When a vacuum-separated HfO₂ (101) slab containing 6 cation planes and constructed from the tetragonal structure (space group P42/nmc) (indexing cell: 3.6 × 3.6 × 5.2 Å, surfaces: bare, defects per 45 Å² cell: 1 Mg_Hf and 1 V_O, dopant position: second cation layer) is calculated with r²SCAN+rVV10 (remark: this method missed its lab check; the doped film is only metastable; includes the doped film's leaving its phase with the dopants in the middle), the segregation energy from the film's middle (negative if favorable) is 0.482 eV per Mg.